Calculated properties

We ran r²SCAN+rVV10 on a gain peak (mostly the symmetric Si-H stretch of SiH2 bonded to C and Si) in the infrared difference spectrum (after less before, reacting groups only, field normal to the surface, 20 cm-1 line width) of the step Si2H6(g) → Si2H5* + H* (at the two atoms of one dimer (bare Si and bare C)) on clean, 2×1-reconstructed (001) face of silicon (2.4 nm² supercell) (remark: not checked against measurements; this method's intensities are noisy on Si and Ge, and weak ones by twofold or more; the product may have lower forms) and found that its IR intensity increase ΔI per cell, as one line of the same peak height is 18 km/mol.
We ran r²SCAN+rVV10 on a gain peak (mostly the O-H stretch of weakly hydrogen-bonded OH bonded to Si) in the infrared difference spectrum (after less before, reacting groups only, field normal to the surface, 20 cm-1 line width) of the step O-H* + GaMe3 → O-GaMe2* + CH4 on Q³ α-cristobalite SiO$_2$(101) surface (4.9 SiOH nm⁻²) (1.6 nm² supercell) (remark: not checked against measurements; the product may have lower forms) and found that its IR intensity increase ΔI per cell, as one line of the same peak height is 11 km/mol.